1. hexagonal La2O2S [P-3m1, trigonal], gap: HSE06, wavelength: 532, thickness: 500: r2SCAN+rVV10 computed Kane energy of the transition across the least direct gap 0.05 eV
2. AuPO4 [C2/c, monoclinic]: r2SCAN+rVV10 computed Kane energy of the transition across the least direct gap 0.00 eV